- InHfZr2N4 (space group P2/m): DFT-HSE06 lowest optical phonon at the zone centre (negative if imaginary) 70.41 cm⁻¹
- Ba3CaRu2S9 (space group No. 164): MACE-MPA-0 (machine-learned potential) (remark: without LO-TO splitting) top optical phonon 361 cm-1
- MgZn3C4N8 (space group No. 166): DFT (LDA) volume 10.3 Å³/atom
- TiZrCN (space group No. 99): OFR2 volume 11.2 Å³/atom
- RuMoN2 (space group No. 166): MACE-MPA-0 (machine-learned potential) lowest optical phonon at the zone centre (negative if imaginary) -327.1 cm⁻¹
- Ti3Se4Te2 (space group No. 187): rev-vdW-DF2 volume 24.0 Å³/atom
- CuGeF4 (space group No. 15), at 6 gigapascals: DFT-HSE06 net moment 0.17 μB/atom
- TiC (space group P-6m2), on the lattice of MoC: WC density of states within about 0.2 eV of the Fermi level 0.216 states/eV per atom